| Compound | Space group | System | Theory | Remark | Result |
|---|---|---|---|---|---|
| IrCo5Al2 | Amm2 | - | PBEsol | - | net magnetic moment 0.87 μB per atom |
| CKN5O2 | Cc, monoclinic | - | HSE06+BSE | - | binding energy of the lowest direct exciton 3.777 eV; energy of the lowest bright exciton 2.794 eV |
| B6As5Sb | Pm | - | HSE06 | - | shortest distance from As to its first shell of neighbours 2.030 Å; longest distance from As to its first shell of neighbours 2.115 Å |
| Al4CuMn3 | Pmmm, orthorhombic | +2.4% biaxial strain in the (001) plane | r2SCAN | - | density of states within about 0.2 eV of the Fermi level 0.528 states/eV per atom; spin polarisation near the Fermi level -35.99 %; largest spin moment on one atom 2.976 μB |
| KScTe4 | P4/nbm | - | PET-OMat-S (machine-learned potential) | - | lowest optical phonon at the zone centre (negative if imaginary) 45.16 cm⁻¹ |
| BaRh3Sn2 | P6/mmm, hexagonal | -3% biaxial strain in the (11-20) plane | HSE06 | - | mean in-plane stress, positive in tension -8.323 GPa |
| Pt2Se8SnV | P2/m, monoclinic | - | r2SCAN+rVV10 | - | volume 22.3 Å³ per atom |
| Sc4SnTe3 | Pm-3m, cubic | - | MACE-MPA-0 (machine-learned potential) | - | volume 25.5 Å³ per atom |
| BiSe2 | C2/m, monoclinic | +0.75% biaxial strain in the (001) plane | GFN1-xTB (tight binding) | - | energy relative to the unstrained cell 1.188 meV/atom; mean in-plane stress, positive in tension 1.065 GPa |
| Zr2CoGe | P21/m | - | PBEsol | - | density of states within about 0.2 eV of the Fermi level 0.941 states/eV per atom |
| CoFeNiPd | P2/m, monoclinic | +0.5% biaxial strain in the (001) plane | WC | - | volume 12.0 Å³ per atom |
| C18H10F3NO6S4 | P-1, triclinic | at 3 GPa | HSE06+D3(BJ) | doubtful: the cell isn't fully relaxed | theoretical band gap 1.75 eV |